| Formula | Symmetry | Case | Functional | Result |
|---|---|---|---|---|
| corundum (alumina) | - | Cr incorporated on the Al sublattice, spin-2 center in the -1 charge state, symmetry close to C1 | r2SCAN on HSE06 geometries | total net spin on aluminum atoms 0.04 electrons; total net spin on chromium atoms 3.61 electrons; total net spin on oxygen atoms 0.35 electrons |
| wurtzite aluminum nitride | P63mc | S–Mg defect pair (S(N)–Mg(Al)), spin-1/2 center with charge +1, near-Cs symmetry | DD-PBE0 on HSE06 geometries | total net spin on aluminum atoms 0.00 electrons; total net spin on magnesium atoms 0.03 electrons; total net spin on nitrogen atoms 0.92 electrons; total net spin on sulfur atoms 0.05 electrons |